Calculated properties

According to rev-vdW-DF2, a parallel bilayer of CaI2 in AbC BcA stacking (sites lettered from the bottom, anions in capitals) (remark: not checked against measurements) has an interlayer shear mode of rigid layers of 11.7 cm^-1 and a rigid-layer breathing mode frequency of 24.3 cm^-1.